First-principles data

PET-OMAD-S (machine-learned potential) gives Al₅P₄Sb (R3m, #160) a shear modulus (Hill average) of 35.88 GPa, a Young's modulus (Hill average) of 92.74 GPa, an elastic constant C11 of 125.1 GPa, an elastic constant C12 of 53.16 GPa, an elastic constant C13 of 41.88 GPa and an elastic constant C33 of 146.7 GPa. r2SCAN predicts that TiFeCoGa (F4̄3m, #216) has a shear modulus (Hill average) of 135.6 GPa, a Young's modulus (Hill average) of 335.5 GPa, an elastic constant C11 of 376.9 GPa, an elastic constant C12 of 130.2 GPa, an elastic constant C44 of 144.5 GPa and a Poisson's ratio (Hill average) of 0.237.